Simulation summary

When the (110) facet of orthorhombic ZnAl2SiN4 (#31) is calculated with DFT (r2SCAN), the surface energy is 2.10 J/m². When the (101) facet of orthorhombic VSeS (#74) is calculated with DFT (r2SCAN) (remark: perhaps lowered by a distortion), the surface energy is 0.23 J/m². When the (001) facet of tetragonal barium zinc silicide (BaZnSi) (#129) is calculated with DFT (r2SCAN), the surface energy is 0.22 J/m². When the (10-11) surface of ScRu3Be2Al6 (P6/mmm) is calculated with DFT (r2SCAN), the surface energy is 1.96 J/m². When the (010) facet of orthorhombic silver cadmium aluminum sulfide (AgCd2AlS4) (#31) is calculated with r²SCAN+rVV10, the surface energy is 0.53 J/m². When the (111) facet of monoclinic Ge11RuSi12O48 (#5) (alternative termination) is calculated with DFT (r2SCAN) (remark: may be polar), the surface energy is 0.96 J/m². We ran DFT (r2SCAN) on the (001) facet of orthorhombic intermetallic NbAg2 (#67) and found that its surface energy is 0.87 J/m². We ran DFT (r2SCAN) on the (001) facet of orthorhombic Zr2Fe2GeSi (#51) and found that its surface energy is 1.88 J/m². We ran r²SCAN+rVV10 on the (0001) surface of RbHfReN4 (R-3m) and found that its surface energy is 0.22 J/m². We ran DFT (r2SCAN) on the (10-1) surface of Hf2ZrTa2Fe2Os5Ir3Al5 (C2) (no spin) and found that its surface energy is 2.95 J/m². When the (0001) facet of rhombohedral Sr3Cd2As2Se2 (#166) is calculated with DFT (r2SCAN), the surface energy is 0.51 J/m². When the (001) facet of orthorhombic ZnB12C2 (#74) is calculated with DFT (r2SCAN) (remark: may be polar), the surface energy is 2.40 J/m². When the (111) facet of cubic intermetallic OsBe5 (#216) is calculated with DFT (r2SCAN), the surface energy is 1.67 J/m². We ran DFT (r2SCAN) on the (11-22) facet of hexagonal lanthanum aluminum nitride (La3AlN) (#194) and found that its surface energy is 0.96 J/m². We ran DFT (r2SCAN) on the (010) facet of orthorhombic strontium scandium aluminum oxide (Sr2ScAlO5) (#46) and found that its surface energy is 1.42 J/m². We ran DFT (r2SCAN) on the (100) facet of γ′-Cu3Al and found that its surface energy is 1.52 J/m². We ran DFT (r2SCAN) on the (010) facet of orthorhombic copper nickel germanide (Cu2NiGe) (#59) (non-spin-polarized) and found that its surface energy is 1.31 J/m². When the (150) facet of orthorhombic intermetallic TaGa (#63) is calculated with DFT (r2SCAN), the surface energy is 2.14 J/m². When the (111) surface of Lu6Pd16In7 (Fm-3m) is calculated with DFT (r2SCAN), the surface energy is 1.21 J/m². We ran DFT (r2SCAN) on the (21-31) facet of rhombohedral barium zinc germanide (Ba4Zn4Ge19) (#161) (remark: may be polar) and found that its surface energy is 0.77 J/m². When the (10-11) facet of hexagonal lithium barium antimonide (LiBaSb) (#194) is calculated with r²SCAN+rVV10 (remark: perhaps lowered by a distortion), the surface energy is 0.68 J/m². When the (110) facet of tetragonal lithium bismuth magnesium oxide (LiBiMgO4) (#91) is calculated with r²SCAN+rVV10, the surface energy is 1.15 J/m². When the (130) facet of orthorhombic GeTa4Te4 (#72) is calculated with r²SCAN+rVV10, the surface energy is 0.17 J/m². We ran DFT (r2SCAN) on the (001) surface of ScHf7N10 (Pm) and found that its surface energy is 1.61 J/m².